DFT results

We ran HSE06 on r2SCAN geometries on an In atom (with a share of the trapped electrons; neighbours O at 2.14, 2.19 and 2.20 Å; nearest metal Zn at 2.86 Å; 1.7 Å from the defect) at an O vacancy (charge 0; the missing O was bonded to 1 In and 3 Zn; nearest metals In at 1.7 Å, Zn at 1.8 Å, Zn at 1.9 Å, Zn at 2.3 Å and Zn at 3.4 Å) in indium zinc oxide (amorphous, 1 In per 3 Zn) (remark: such values missed their lab check, which had only other elements; a learned potential made the glass) and found that its quadrupole coupling C_Q of ¹¹⁵In is -294 MHz and its field-gradient asymmetry η is 0.08. When an In atom (neighbours O at 2.13, 2.19, 2.23, 2.26 and 2.32 Å; H at 1.87 Å; nearest metal In at 3.29 Å; 1.87 Å from the defect) at interstitial H (charge -1; as H on metal; nearest metals In at 1.9 Å, In at 1.9 Å, In at 2.8 Å, Zn at 3.0 Å and Zn at 3.2 Å) in amorphous In-Ga-Zn oxide (In:Ga:Zn = 5:1:6) is calculated with r2SCAN meta-GGA (remark: such values missed their lab check, which had only other elements; a learned potential made the glass; usually not the lowest form at this charge; the sign means little, as η is near 1), the quadrupole coupling C_Q of ¹¹⁵In is 165 MHz and the field-gradient asymmetry η is 0.89. When an In atom (with a share of the trapped electrons; neighbours O at 2.15, 2.20 and 2.22 Å; nearest metal In at 2.85 Å; 2.95 Å from the defect) at interstitial H (charge -1; as a hydroxyl; nearest metals Ga at 2.7 Å, In at 2.8 Å, In at 2.8 Å, Zn at 2.9 Å and In at 2.9 Å) in InGaZnO4 in the amorphous phase is calculated with r2SCAN meta-GGA (remark: such values missed their lab check, which had only other elements; a learned potential made the glass; it may ionize in a larger cell; metals trap two of the electrons, and in HSE06 such forms are almost never as stable as charge +1), the quadrupole coupling C_Q of ¹¹⁵In is -288 MHz and the field-gradient asymmetry η is 0.58. When an In atom (bonded to 6 O at 2.08 to 2.31 Å) in indium gallium oxide (amorphous, 1 In per 1 Ga) (defect-free, quenched sample 3) is calculated with r2SCAN meta-GGA (remark: such values missed their lab check, which had only other elements; a learned potential made the glass), the quadrupole coupling C_Q of ¹¹⁵In is -149 MHz and the field-gradient asymmetry η is 0.57. When an In atom (with a share of the trapped electrons; neighbours O at 2.14, 2.17, 2.28, 2.28 and 2.43 Å; nearest metal Zn at 2.78 Å; 1.8 Å from the defect) at an O vacancy (charge 0; the missing O was bonded to 2 In and 1 Zn; nearest metals In at 1.7 Å, Zn at 1.7 Å, In at 1.8 Å, Zn at 3.4 Å and Zn at 3.5 Å) in amorphous In-Zn oxide (In:Zn = 1:1) is calculated with LAK on r2SCAN geometries (remark: such values missed their lab check, which had only other elements; a learned potential made the glass), the quadrupole coupling C_Q of ¹¹⁵In is 219 MHz and the field-gradient asymmetry η is 0.70. We ran HSE06 on r2SCAN geometries on an In atom (bonded to 5 O and 1 H; to 6 O without the defect; 1.88 Å from the defect) at an O vacancy holding two H (charge 0; as two H on metals; the missing O was bonded to 3 In and 1 Ga; nearest metals Ga at 1.9 Å, In at 2.3 Å, In at 2.6 Å, In at 2.6 Å and Ga at 3.3 Å) in a-In–Ga–Zn–O with cation ratio In:Ga:Zn = 2:1:2 (remark: such values missed their lab check, which had only other elements; a learned potential made the glass) and found that its quadrupole coupling C_Q of ¹¹⁵In is -230 MHz. We ran r2SCAN meta-GGA on an In atom (bonded to 5 O at 2.02 to 2.40 Å) in a-In–Ga–Zn–O with cation ratio In:Ga:Zn = 2:1:1 (defect-free, quenched sample 7) (remark: such values missed their lab check, which had only other elements; a learned potential made the glass) and found that its quadrupole coupling C_Q of ¹¹⁵In is -345 MHz and its field-gradient asymmetry η is 0.45. When an In atom (bonded to 4 O and 1 H; to 5 O without the defect; 1.77 Å from the defect) at an O vacancy holding one H (charge -1; as H on metal; the missing O was bonded to 3 In; nearest metals In at 1.8 Å, In at 1.9 Å, In at 2.1 Å, Ga at 3.5 Å and In at 3.7 Å) in a-In–Ga–Zn–O with cation ratio In:Ga:Zn = 3:1:1 is calculated with LAK on r2SCAN geometries (remark: such values missed their lab check, which had only other elements; a learned potential made the glass; it may ionize in a larger cell; metals trap two of the electrons, and in HSE06 such forms are almost never as stable as charge +1), the quadrupole coupling C_Q of ¹¹⁵In is 79 MHz. We ran r2SCAN with semicore states on an In atom (bonded to 6 O at 2.08 to 2.35 Å) in a-In–Ga–Zn–O with cation ratio In:Ga:Zn = 10:1:1 (defect-free, quenched sample 4) (remark: such values missed their lab check, which had only other elements; a learned potential made the glass) and found that its quadrupole coupling C_Q of ¹¹⁵In is -246 MHz. We ran r2SCAN meta-GGA on an In atom (bonded to 5 O; 3.69 Å from the defect) at an O vacancy (charge 0; the missing O was bonded to 3 In; nearest metals In at 1.7 Å, In at 2.0 Å, In at 2.1 Å, In at 3.7 Å and In at 3.7 Å) in indium gallium oxide (amorphous, 3 In per 1 Ga) (remark: such values missed their lab check, which had only other elements; a learned potential made the glass; the structure isn't a minimum in HSE06; it may ionize in a larger cell) and found that its quadrupole coupling C_Q of ¹¹⁵In is -257 MHz and its field-gradient asymmetry η is 0.13. We ran HSE06 on r2SCAN geometries on an In atom (neighbours O at 2.04, 2.05, 2.09, 2.13 and 2.21 Å; nearest metal Ga at 2.99 Å; 3.76 Å from the defect) at an O vacancy (charge +2; the missing O was bonded to 4 In; nearest metals In at 2.2 Å, In at 2.2 Å, In at 2.7 Å, In at 3.4 Å and In at 3.7 Å) in a-In–Ga–Zn–O with cation ratio In:Ga:Zn = 4:1:1 (remark: such values missed their lab check, which had only other elements; a learned potential made the glass; includes a lasting rearrangement of the glass) and found that its quadrupole coupling C_Q of ¹¹⁵In is 99 MHz and its field-gradient asymmetry η is 0.29. When an In atom (bonded to 6 O; 3.34 Å from the defect) at interstitial H (charge -1; as a hydroxyl; nearest metals In at 2.6 Å, In at 2.7 Å, In at 2.8 Å, In at 2.9 Å and In at 2.9 Å) in amorphous In2O3 is calculated with LAK on r2SCAN geometries (remark: such values missed their lab check, which had only other elements; a learned potential made the glass; it may ionize in a larger cell; metals trap two of the electrons, and in HSE06 such forms are almost never as stable as charge +1; includes a lasting rearrangement of the glass), the quadrupole coupling C_Q of ¹¹⁵In is -137 MHz. We ran LAK on r2SCAN geometries on an In atom (bonded to 6 O at 2.13 to 2.23 Å) in amorphous In-Ga-Zn oxide (In:Ga:Zn = 1:1:2) (defect-free, quenched sample 4) (remark: such values missed their lab check, which had only other elements; a learned potential made the glass) and found that its quadrupole coupling C_Q of ¹¹⁵In is -72 MHz. We ran HSE06 on r2SCAN geometries on an In atom (bonded to 5 O; 2.98 Å from the defect) at interstitial H (charge -1; as a hydroxyl; nearest metals In at 2.4 Å, In at 2.7 Å, In at 2.7 Å, In at 2.8 Å and In at 3.0 Å) in indium gallium oxide (amorphous, 1 In per 2 Ga) (remark: such values missed their lab check, which had only other elements; a learned potential made the glass; it may ionize in a larger cell; metals trap two of the electrons, and in HSE06 such forms are almost never as stable as charge +1; includes a lasting rearrangement of the glass) and found that its quadrupole coupling C_Q of ¹¹⁵In is -166 MHz. When an In atom (bonded to 5 O; to 6 O without the defect; 3.88 Å from the defect) at an O vacancy holding one H (charge +1; as H on metal; the missing O was bonded to 1 In, 1 Ga and 1 Zn; nearest metals Ga at 2.0 Å, Zn at 2.0 Å, In at 2.2 Å, In at 3.2 Å and In at 3.3 Å) in a-In–Ga–Zn–O with cation ratio In:Ga:Zn = 4:2:3 is calculated with HSE06 on r2SCAN geometries (remark: such values missed their lab check, which had only other elements; a learned potential made the glass; includes a lasting rearrangement of the glass), the quadrupole coupling C_Q of ¹¹⁵In is 118 MHz. When an In atom (bonded to 6 O at 2.03 to 2.50 Å) in amorphous In-Ga-Zn oxide (In:Ga:Zn = 1:3:6) (defect-free, quenched sample 4) is calculated with HSE06 on r2SCAN geometries (remark: such values missed their lab check, which had only other elements; a learned potential made the glass), the quadrupole coupling C_Q of ¹¹⁵In is -397 MHz.